Computed values

Formula & Symmetry & Theory & Remark & Energy of mixing from CoPd2Al3 and RuPd2Al3 in the P4/mmm structure [meV/atom] \\
\hline
CoRuPd$_{4}$Al$_{6}$ & I4/mmm & LDA+SOC & doubtful: it includes the strain energy of another functional's geometry & 2.951 \\